Formula, Space group, System, Theory, Result, observed
Mg2ZnO3, "P-3m1, #164", "point defect Li(Mg), in-plane biaxial strain of +1.2%, (0001) orientation (pseudocubic {111}), 1-in-8 substitution", DFT (LDA), lattice parameter a 2.998 Å; c 7.147 Å; ⟨d⟩ from the doped site to its 6 NNs 2.149 Å; volume change per atom -0.373 %, -
BiSbSe2I2, "Pmc21, #26", -, PBE+D3(BJ), lattice parameter a 4.158 Å; b 10.46 Å; c 8.644 Å; density 6.559 g/cc; ⟨dNN⟩ 2.869 Å; mean interlayer spacing ⟨d⟩ 10.46 Å, -
AgCu2Sn, -, "(100)-oriented film, slab thickness of about 9 Å, surface indexed in the ordered cell", DFT-PBEsol, lattice parameter a 5.030 Å; b 5.503 Å; ⟨dNN⟩ 2.645 Å; height difference Δz between the highest and lowest atoms 6.924 Å, -
beta-SiC, -, "point defect In(Si), 1 in every 27 substituted", DFT (LDA), lattice parameter a 4.365 Å; ⟨d⟩ from the doped site to its 4 NNs 2.106 Å; volume change per atom 1.767 %, -
TiWTaC3, "P3m1, #156", -, DFT-PBEsol, lattice parameter a 3.083 Å; c 7.543 Å; density 12.00 g/cc; ⟨dNN⟩ 2.172 Å; closest atom–atom distance 2.160 Å, -
NiAs-type MoN, P63/mmc, -, DFT (LDA), lattice parameter a 2.882 Å; c 5.413 Å; density 9.379 g/cc; ⟨dNN⟩ 2.145 Å; closest atom–atom distance 2.145 Å, MoN (hexagonal): density = 9.18 g/cm³ (theoretical density)
In4GaAlN6, "Cm, #8", -, DFT-r2SCAN, lattice parameter a 5.908 Å; b 10.25 Å; c 5.484 Å; density 6.397 g/cc; ⟨dNN⟩ 1.998 Å; β (conventional cell) 90.05 deg, -
Rb2Pd3Te4, Fddd, -, DFT-PBE, lattice parameter a 6.909 Å; b 11.99 Å; c 28.91 Å; density 5.552 g/cc; ⟨dNN⟩ 2.940 Å; mean nearest-neighbour (NN) distance of rubidium for a coordination number of 15 4.005 Å, -